{"compound": "FeGaPb", "space_group": "F-43m", "method": "PBEsol+SOC", "remark": "not the ground state", "magnetic moment per atom [μB/atom]": 0.70}
{"compound": "Pd3PtS4", "space_group": "Fmmm", "method": "WC", "calculated bandgap energy [eV]": 0.00}
{"compound": "tetragonal AgZn2AlSe4", "space_group": "I-42m, No. 121", "method": "PBEsol", "conduction-band effective mass [m_0]": 0.10}
{"compound": "tetragonal K4GaBr5", "space_group": "I4, No. 79", "method": "LDA", "calculated bandgap energy [eV]": 3.03}
{"compound": "orthorhombic FeRuSi8", "space_group": "Cmmm, No. 65", "method": "PBEsol", "E_f [eV atom⁻¹]": -0.24}
{"compound": "triclinic ZnFeP2O7", "space_group": "P1, No. 1", "method": "WC", "remark": "doubtful: the gap is so narrow that the bands may be inverted", "conduction-band effective mass [m_0]": 8.24}
{"compound": "tetragonal TiMo7", "space_group": "P4/mmm, No. 123", "method": "r2SCAN", "density of states N(E) averaged over approximately EF ± 0.2 eV [states/eV per atom]": 0.493}
{"compound": "tetragonal BaZnGa2Ge", "space_group": "I-4m2, No. 119", "method": "SevenNet-0 (machine-learned potential)", "bulk modulus B [GPa]": 43}